Simulation summary

Calculations on hydridodimethylaluminium adsorbed on a full inhibitor layer of butanethiol (bound by BuSH → C4H9S* + ½ H2; 5.6 per nm²) on clean (100) surface of TiN (1.78 nm² cell, gas at 10 Pa) with transition-state theory on rev-vdW-DF2//r2SCAN+rVV10 (remark: not checked against measurements; its electronic state is in doubt; the reference layer relaxed to a lower form; with estimated vibrations) yield a log₁₀ of the equilibrium fractional surface coverage of the undissociated molecule at 250 °C, reactions excluded of -9.4.
With transition-state theory on r2SCAN+rVV10, we obtain for the reaction HfCp(NMe2)3 → Hf(C5H5)(NMe2)2* + NMe2* (HfCp(NMe2)3 = (cyclopentadienyl)tris(dimethylamido)hafnium) at a full inhibitor layer of octylphosphonic acid (bound by OctPO3H2 → PC8H18O3* + ½ H2; 5.4 per nm²) on clean (111) surface of copper (1.48 nm² cell, gas at 10 Pa) (remark: not checked against measurements; a structure isn't fully relaxed; a surface atom is drawn up, over an unknown barrier; from a constrained structure, not a true saddle; its electronic state is in doubt; the final products' energy is unknown; with estimated vibrations) a log10 of the net rate per site in s⁻¹ at 150 °C, ignoring competing reactions of -51.9, a log10 of the net rate per site in s⁻¹ at 250 °C, ignoring competing reactions of -43.0 and a log10 of the net rate per site in s⁻¹ at 350 °C, ignoring competing reactions of -37.0.
Calculations on the reaction WCl4* + H2 → WHCl3* + HCl on amorphous SiO₂ (4.1 OH per nm²) that has undergone O-H* + WCl₅ → O-WCl₄* + HCl (1.45 nm² cell) with r2SCAN+rVV10 (remark: not checked against measurements; one patch of a glass that a learned potential made; the precursor's own reaction is doubtful; the slab has a lower form) yield a ΔE, separated reactants → adsorbed products of 0.82 eV, a reaction energy from the separated reactants to the separated products of 1.25 eV and a product desorption energy of 0.43 eV.
With r2SCAN+rVV10, we obtain for the reaction Hf(MeCp)2Me2 → C14H19Hf* + H* (by C-H scission; Hf(MeCp)2Me2 = dimethylbis(methylcyclopentadienyl)hafnium) on clean (0001) surface of ruthenium (1.57 nm² cell) a QTAIM charge of the reacting Ru atom at the transition state of 0.09 e, a QTAIM charge of the reacting C atom at the transition state of -0.33 e and a QTAIM charge of the reacting H atom at the transition state of -0.04 e.
With transition-state theory on rev-vdW-DF2//r2SCAN+rVV10, we obtain for MoO2Cl2 adsorbed on a full inhibitor layer of butanethiol (bound by BuSH + OH* → C4H9S* + H2O; 3.8 per nm²) on hydroxylated m-HfO₂(1̄11) (2.3 terminal OH/nm², 2.3 bridging OH/nm²) (1.31 nm² cell, gas at 10 Pa) (remark: not checked against measurements; with estimated vibrations) a log₁₀ of the equilibrium fractional surface coverage of the undissociated molecule at 400 °C, reactions excluded of -7.3.
Calculations on the reaction Ru(EtCp)2 → C14H17Ru* + H* (by C-H scission, on the surface's metal atoms; Ru(EtCp)2 = bis(ethylcyclopentadienyl)ruthenium) at a full inhibitor layer of aniline (bound by aniline → C6H6N* + ½ H2; 3.5 per nm²), less one molecule per cell, on W(110)-(2×1)-O (0.5 ML, threefold hollow sites) (1.70 nm² cell, gas at 10 Pa) with transition-state theory on r2SCAN+rVV10 (remark: not checked against measurements; with estimated vibrations) yield an Arrhenius activation energy of the reaction from the adsorbed state at 250 °C of 1.17 eV, a log10 of the prefactor of the reaction from the adsorbed state in s⁻¹ at 250 °C of 13.5, a log10 of the surface reaction rate constant relative to the adsorbed state, k in s⁻¹, T = 250 °C of 2.2, a log10 of the reverse rate constant in s⁻¹ at 250 °C of 2.3 and a log10 of the reaction probability per impingement at T = 250 °C of -5.6.
Calculations on Mo(CO)6 adsorbed on a full inhibitor layer of iodoethane (bound by EtI → C2H5* + I*; 2.6 per nm²) on clean (110) surface of molybdenum (1.54 nm² cell, gas at 10 Pa) with transition-state theory on rev-vdW-DF2//r2SCAN+rVV10 (remark: not checked against measurements; it binds more strongly between the inhibitors; the inhibitors move aside, over an unknown barrier; with estimated vibrations) yield a log₁₀ of the equilibrium fractional surface coverage of the undissociated molecule at 250 °C, reactions excluded of -11.6.
Calculations on the reaction [C4H9S]* + Ru(EtCp)2 → EtCp* + [C4H9S]Ru(EtCp) (Ru(EtCp)2 = bis(ethylcyclopentadienyl)ruthenium) at a full inhibitor layer of butanethiol (bound by BuSH + NH2* → C4H9S* + NH3; 3.4 per nm²), less one molecule per cell, on Si(100)-(2×1), with one NH2 and one H on each dimer, and every NH2 on the same side of the row (1.18 nm² cell) with optB88-vdW//r2SCAN+rVV10 (remark: not checked against measurements; a higher saddle may lie on the way; from a constrained structure, not a true saddle) yield a TS energy relative to separated reactants of 2.32 eV.
With transition-state theory on r2SCAN+rVV10, we obtain for the reaction N-H* + Ru(C6H6)(chd) → N-Ru(chd)(C6H6·H)* (Ru(C6H6)(chd) = (benzene)(1,3-cyclohexadiene)ruthenium) on β-Si₃N₄(0001) with mixed OH/NH termination (6.0 and 6.0 groups per nm², respectively) (1.50 nm² cell, gas at 10 Pa) (remark: this method missed its lab check on sticking probabilities; a lower path may exist; a structure isn't fully relaxed; other bonds change too; the saddle may be that of another motion; the slab has a lower form; with estimated vibrations) a log10 of the prefactor of the reaction from the adsorbed state in s⁻¹ at 250 °C of 12.6 and a log10 of the surface reaction rate constant relative to the adsorbed state, k in s⁻¹, T = 250 °C of -19.4.
Calculations on tetrakis(dimethylamido)hafnium adsorbed on a full inhibitor layer of butylphosphonic acid (bound by BuPO3H2 → PC4H10O3* + H*; 2.8 per nm²) on wurtzite CoO(0001) with 5.7 bridging OH per nm² (a model of native cobalt oxide) (1.40 nm² cell) with transition-state theory on optB88-vdW//r2SCAN+rVV10 (remark: not checked against measurements; this method nearly closes the oxide's gap; with estimated vibrations) yield an Arrhenius activation energy for molecular desorption (250 °C) of 1.23 eV, a log10 of the first-order rate constant for molecular desorption in s⁻¹ at 150 °C of 4.4, a log10 of the first-order rate constant for molecular desorption in s⁻¹ at 250 °C of 7.3 and a log10 of the first-order rate constant for molecular desorption in s⁻¹ at 350 °C of 9.1.
With transition-state theory on ωB97M-V//r2SCAN+rVV10, we obtain for H2 adsorbed on a full inhibitor layer of (dimethylamino)dimethyl(octyl)silane (bound by SiMe2(nOct)(NMe2) + H* → SiC10H23* + C2H7N; 2.7 per nm²) on a-Al₂O₃ (7.2 OH/nm²) (1.11 nm² cell) (remark: r2SCAN+rVV10 missed its lab check on layers' densities and losses; includes a surface proton's move; one patch of a glass that a learned potential made; the slab has a lower form) a log10 of the first-order rate constant for molecular desorption in s⁻¹ at 150 °C of 12.8 and a log10 of the first-order rate constant for molecular desorption in s⁻¹ at 250 °C of 13.0.